Simulation summary

When tetragonal Cu(NO$_{3}$)$_{2}$ [I4$_{1}$/a, #88] is calculated with r²SCAN+U+rVV10, the net spin moment is 0.00 μB/atom. When tetragonal Ca$_{3}$SnTe$_{5}$ [I$\bar{4}$m2, #119] is calculated with r²SCAN, the net spin moment is 0.00 μB/atom. When tetragonal ZnP$_{2}$ [P4$_{1}$2$_{1}$2, #92] is calculated with r²SCAN+rVV10, the net spin moment is 0.00 μB/atom. When tetragonal ZnIn$_{2}$SnAs$_{4}$ [I$\bar{4}$2m, #121] is calculated with HSE06, the net spin moment is 0.00 μB/atom. We ran r²SCAN+U on tetragonal Sr$_{3}$Fe$_{2}$TiO$_{8}$ [P4/mmm, #123] and found that its net spin moment is 0.00 μB/atom. When triclinic Ni$_{7}$PdSi$_{8}$ [P$\bar{1}$, #2] is calculated with r²SCAN, the net spin moment is 0.00 μB/atom. When hexagonal KW$_{4}$N$_{6}$ [P$\bar{6}$m2, #187] is calculated with r²SCAN, the net spin moment is 0.00 μB/atom. We ran r²SCAN+U+rVV10 on monoclinic TaMo$_{2}$O$_{8}$ [Cm, #8] and found that its net spin moment is 0.00 μB/atom. We ran r²SCAN+rVV10 on orthorhombic Tl$_{3}$PS$_{4}$ [Pnma, #62] and found that its net spin moment is 0.00 μB/atom. We ran HSE06 on trigonal Sn$_{2}$GeO$_{6}$ [P321, #150] and found that its net spin moment is 0.00 μB/atom. When orthorhombic MgZn$_{2}$Be$_{3}$S$_{6}$ [Pna2$_{1}$, #33] is calculated with r²SCAN, the net spin moment is 0.00 μB/atom. We ran r²SCAN on wurtz-stannite Ag$_{2}$CdGeS$_{4}$ and found that its net spin moment is 0.00 μB/atom.